{"formula": "Cd3S2Te", "sg": "P3m1", "xc": "r2SCAN", "calculated direct gap Eg,dir [eV]": 0.332}
{"formula": "hexagonal BaHSBr", "sg": "P6_3mc", "xc": "HSE06", "calculated energy band gap [eV]": 5.0}